Simulation summary

[r²SCAN+rVV10] a bilayer of WSSe (S-W-Se from the bottom) on WSSe (Se-W-S from the bottom) with its upper layer shifted 1/6 of the cell's long diagonal from AbA AbA stacking, at -2% biaxial strain, sites lettered from the bottom, anions in capitals, AbA BcB is at 1/3 (remark: not checked against measurements): total energy minus that of the AbA BcB stacking sequence = 42.14 meV per unit cell, interlayer spacing d (between the facing atomic planes) = 3.461 Å, potential step (top vacuum minus bottom vacuum) = -9.5 mV